Computed values

formula & space group & system & method & remark & defect formation enthalpy ΔHf [eV] \\
\hline
In3Ga5P8 & #38 & neutral phosphorus vacancy (V_{P}) (site 2 of 5), 32-atom supercell, referenced to the pure elements & AM05 & doubtful: it includes the strain energy of another functional's geometry & 2.54 \\
ScIn2Hf4N7 & #12 & neutral indium vacancy (V_{In}), 28-atom supercell, referenced to the pure elements & r2SCAN & - & -2.29 \\
Ga6NP2As3 & #5 & neutral interstitial hydrogen atom (H_{i}), 36-atom supercell, referenced to the pure elements & r2SCAN & - & 0.83 \\
SrCa2LaRu & #123 & neutral lanthanum on the ruthenium site (La_{Ru}), 30-atom supercell, referenced to the pure elements & PET-OMAD-S (machine-learned potential) & - & 1.95 \\
1T-HfTe2 & - & neutral tellurium vacancy (V_{Te}), 27-atom simulation cell, Hf-rich chemical potentials & rev-vdW-DF2 & - & 1.68 \\
CsNaPbF6 & #149 & neutral fluorine vacancy (V_{F}), 27-atom supercell, referenced to the pure elements & SevenNet-0+D3(BJ) (machine-learned potential) & - & 2.58 \\
MgB2F8 & #12 & neutral boron vacancy (V_{B}), 33-atom supercell, referenced to the pure elements & r²SCAN+D4 & - & 14.08 \\
In4NAs3 & P21 & neutral In vacancy (site 2 of 4), 32-atom cell, from the pure elements & SCAN+rVV10 & doubtful: it includes the strain energy of another functional's geometry & 2.02 \\
Nb5Pd2 & #139 & neutral palladium on the niobium site (Pd_{Nb}) (next to 9 Nb and 5 Pd), 35-atom simulation cell, Nb-rich chemical potentials & PET-MAD-S 1.6 (machine-learned potential) & - & 0.77 \\
Ca3MgO4 & #123 & neutral oxygen vacancy (V_{O}) (next to 2 Ca and 4 Mg), 32-atom supercell, referenced to the pure elements & TM & doubtful: it includes the strain energy of another functional's geometry & 6.01 \\
HfSnS2Te2 & #8 & neutral tin vacancy (V_{Sn}) (next to 4 S and 2 Te), 36-atom supercell, referenced to the pure elements & PBEsol & doubtful: a reported test of magnetic order or of stability may not show what is said of it & 1.93 \\
CoNi7 & #187 & neutral nickel vacancy (V_{Ni}) (site 3 of 3), 24-atom simulation cell, Ni-rich chemical potentials & HSE06 & doubtful: it includes the strain energy of another functional's geometry & -1.41 \\